With r²SCAN-D4/SMD//B3LYP-D4, we obtain for the aqueous oxidation of the Si-Ge bond of Si(GeH3)(OH)2-GeH3 (a cluster model of SiGe) by H2O2 (3 further explicit waters, etchant at 1 mol/L, multistep oxidation) (remark: this method missed its lab check; ωB97M-V's barriers for Ge and SiGe are far above those from measured etch rates) a Gibbs free energy barrier at 25 °C (largest rise from the reactants or any preceding minimum) of 53.8 kJ mol⁻¹ and a log10 of the Eyring rate constant per bond (s⁻¹) at 25 °C and 1 M etchant of 3.4.
Calculations on an H atom (of a hydroxyl; nearest O at 1.015 and 1.50 Å; its O has Zn at 1.94 Å (which has 4 O), In at 2.06 Å (3 O)) at interstitial H (charge -1; as a hydroxyl; nearest metals Zn at 2.2 Å, Zn at 2.3 Å, In at 2.5 Å, Zn at 2.7 Å and Zn at 2.9 Å) in amorphous In-Ga-Zn oxide (In:Ga:Zn = 1:1:4) with HSE06 on r²SCAN geometries (remark: such values missed their lab check, which had only other elements; a learned potential made the glass; metals trap two of the electrons, and in HSE06 such forms are almost never as stable as charge +1; includes a lasting rearrangement of the glass) yield a C_Q (e²qQ/h) of ²H of 0.156 MHz and a η<sub>Q</sub> of 0.16.